{"compound": "S₄VZr", "system": "free-standing 2D crystal", "method": "revPBE", "net magnetization [μB per atom]": 0.2}
{"compound": "GeN₂Zn", "space_group": "R3m, #160", "system": "on the lattice of ZnSiN2", "lab value": "unstrained GeN2Zn (Pna21): band gap = 3.3 eV (approximate value)", "method": "SCAN", "remark": "doubtful: the gap is so narrow that the bands may be crossed or inverted", "calculated smallest direct gap [eV]": 0.018}
{"compound": "SSn₂Te", "space_group": "P4/mmm, #123", "method": "rev-vdW-DF2", "enthalpy of formation [eV atom⁻¹]": -0.4}
{"compound": "AgLiPd₂", "space_group": "Fm3̄m, #225", "method": "PBE", "Fermi velocity averaged over the Fermi surface [10⁵ m/s]": 3.638}
{"compound": "Cd₃S₂Se₂Zn", "space_group": "Pm, #6", "method": "PBEsol", "directional harmonic mean hole mass ⟨1/mh*⟩⁻¹ [m_0]": 0.210}
{"compound": "Ga₂N₃Y", "space_group": "P3m1, #156", "method": "GW (G0W0@PBE)", "calculated band gap [eV]": 1.9}
{"compound": "Ga₂La₄N₅", "space_group": "C2/m, #12", "method": "PBE", "D(E) averaged from about 0.4 eV below to about 0.4 eV above EF [states/eV per atom]": 0.128}
{"compound": "AlN₂Sc", "space_group": "R3̄m, #166", "method": "PET-MAD-S 1.6+D3(BJ) (machine-learned potential)", "enthalpy of formation [eV atom⁻¹]": -1.9}
{"compound": "GaSbSeTe₂", "system": "free-standing 2D crystal", "method": "PET-OMat-S (machine-learned potential)", "lowest optical phonon frequency at Γ (imaginary shown as negative) [cm^-1]": -26.54}
{"compound": "O₅SnW", "space_group": "Pmn2₁, #31", "system": "+2.4% uniaxial strain along [001]", "method": "PBE", "distance from tungsten to the furthest atom in its first coordination sphere [Å]": 2.129, "average transverse strain [%]": -0.633}
{"compound": "FeNaO₂", "space_group": "C2/m, #12", "system": "+1.5% biaxial strain in the (001) plane", "method": "PBE", "remark": "doubtful: the gap is so narrow that the bands may be crossed or inverted", "calculated band gap [eV]": 0.0}
{"compound": "MoSe₄W", "system": "free-standing 2D crystal, on the lattice of WMoS4", "method": "PBEsol", "conduction band minimum below the vacuum level [eV]": 3.7}
{"compound": "cubic perovskite CaMoO₃", "system": "at 2 GPa", "method": "LDA", "remark": "doubtful", "D(E) averaged from about 0.2 eV below to about 0.2 eV above EF [states/eV per atom]": 0.325}
{"compound": "MnFe5Ni6", "space_group": "P4/mmm", "system": "-1% biaxial strain in the (001) plane", "method": "MEAM (force field)", "E(ε) − E(0) [meV atom⁻¹]": 2.389, "half-trace of the in-plane stress tensor (compression negative) [GPa]": -3.421}
{"compound": "NbP₂Ta", "space_group": "Pmm2, #25", "system": "-1% uniaxial strain along [010]", "method": "PBEsol", "distance from niobium to the furthest atom in its first coordination sphere [Å]": 2.518, "average transverse strain [%]": 0.334}
{"compound": "CsBiSeTe", "space_group": "Pmm2", "method": "LDA", "calculated smallest direct gap [eV]": 0.758}
{"compound": "ZrSi2O6", "space_group": "C222", "method": "PBEsol", "V/N [A^3/atom]": 17}
{"compound": "InGaNAs", "space_group": "P3m1", "system": "+3.6% uniaxial strain along [1-100]", "method": "WC", "remark": "doubtful: it includes the strain energy of another functional's geometry", "E(ε) − E(0) [meV atom⁻¹]": 2.907}
{"compound": "MgO₃Si", "space_group": "C2/m, #12", "lab value": "MgO3Si (enstatite, Pbca): Poisson's ratio = 0.22; MgO3Si (orthorhombic perovskite, Pnma): shear modulus = 184 GPa; MgO3Si (perovskite, Pnma): longitudinal speed of sound = 10.88 km/s (298 K); MgO3Si (phase not stated): Young's modulus = 90 GPa (ceramic)", "method": "PBE", "directional harmonic mean hole mass ⟨1/mh*⟩⁻¹ [m_0]": 2.775, "Voigt–Reuss–Hill shear modulus [GPa]": 77.29, "Hill-averaged Young's modulus [GPa]": 189.7, "polycrystalline Poisson's ratio ν (Hill average)": 0.227, "vL (polycrystal) [km s⁻¹]": 8.253}
{"compound": "cubic BaO₃Ti", "space_group": "Pm3̄m, #221", "system": "+2% uniaxial strain along [001]", "lab value": "unstrained BaO3Ti (Pm-3m): band gap = 3.41 eV (thermal gap from high-temperature equilibrium conductivity (above 600 C), conductivity minimum vs PO2)", "method": "GW (G0W0@PBE)", "calculated smallest direct gap [eV]": 3.166}
{"compound": "NaLiCl2", "space_group": "P4/mmm", "system": "-4.5% biaxial strain in the (001) plane", "method": "r2SCAN", "calculated band gap [eV]": 6.4}
{"compound": "S₇SeSn₄", "space_group": "Cm, #8", "system": "-1% uniaxial strain along [001]", "method": "PBE+D3(BJ)", "E(ε) − E(0) [meV atom⁻¹]": 0.830, "σ (uniaxial, tension positive) [GPa]": -1.123}
{"compound": "α-O₅SV", "system": "spins ferromagnetic", "method": "PBEsol", "largest atomic spin magnetic moment [μ_B]": 0.991}
{"compound": "fluorite-type Al₂Cu", "system": "-3% biaxial strain in the (001) plane, other dimensions held", "method": "EAM (force field)", "lowest optical phonon frequency at Γ (imaginary shown as negative) [cm^-1]": 344.2}
{"compound": "HgS₂Zn", "space_group": "Cm, #8", "system": "-3% uniaxial strain along [010]", "method": "MACE-MPA-0+D3(BJ) (machine-learned potential)", "E(ε) − E(0) [meV atom⁻¹]": 3.655, "σ (uniaxial, tension positive) [GPa]": -1.755}
{"compound": "Ge2Sc2Te5", "space_group": "P-3m1", "method": "rVV10", "remark": "without LO-TO splitting", "highest optical phonon frequency at Γ [cm^-1]": 227}
{"compound": "B₂CoFe", "space_group": "P2₁/m, #11", "system": "+2.4% biaxial strain in the (010) plane", "method": "r2SCAN", "remark": "doubtful: the average over energy may be far from the value at the Fermi level itself, and can even change the other way", "D(E) averaged from about 0.2 eV below to about 0.2 eV above EF [states/eV per atom]": 0.363}
{"compound": "beta-N₄Si₃", "system": "-0.5% uniaxial strain along [0001]", "lab value": "unstrained N4Si3 (amorphous): band gap = 5.0 eV (stoichiometric)", "method": "r2SCAN", "calculated band gap [eV]": 5.1}
{"compound": "CoS₄Sn₂Zn", "space_group": "P4/mmm, #123", "method": "PET-OMat-S (machine-learned potential)", "lowest optical phonon frequency at Γ (imaginary shown as negative) [cm^-1]": -124.0}
{"compound": "CdCu₂", "space_group": "I4/mmm, #139", "method": "PBEsol", "V/N [A^3/atom]": 14}
{"compound": "BaCaHf₂O₆", "space_group": "Pmm2, #25", "system": "at 4 GPa", "method": "PBEsol", "distance from barium to the furthest atom in its first coordination sphere [Å]": 2.998, "volume strain εV [%]": -2.308}
{"compound": "CuS₄Y₂", "space_group": "I4/mmm, #139", "method": "MACE-MPA-0 (machine-learned potential)", "enthalpy of formation [eV atom⁻¹]": -1.3}